First-principles data

benzene adsorbed on hydroxylated anatase TiO2(001), with 4.7 terminal OH per nm², coverage 0.78 per nm², intact by r2SCAN+rVV10 (remark: the real surface's reconstruction is left out) => closest-contact distance between adsorbate C and surface Ti atoms not bonded to each other 3.45 angstrom